Calculated properties

Crystal; Symmetry; Case; Functional; ¹¹B isotropic HFCC [MHz]; ¹¹B anisotropic hyperfine constant b (A∥ = a + 2b) [MHz]; CQ(¹¹B) [MHz]; Voronoi spin population of the atom [electrons]
BN; F-43m; interstitial N, charge +1, spin 1, about D2d symmetry, nucleus: B with 4 N at 1.55 to 1.59 Å, 2.87 Å from the atom with the most spin, mean of 8 alike; PBEsol on HSE06 geometries; 0.29; 0.71; -0.27; 0.000